Simulation summary

When HgZn₈ [I4/mmm, No. 139] is calculated with r²SCAN, the ρ is 8.711 g/cm3, the average distance from each atom to its closest neighbor is 2.678 Å, the cell parameter a is 8.372 Å, the c is 3.937 Å and the average nearest-neighbor distance at the 12-coordinate Hg site is 2.858 Å.
We ran r²SCAN on CuGeNS [P6₃mc, No. 186] and found that its ρ is 3.737 g/cm3, its cell parameter a is 3.840 Å and its c is 12.69 Å.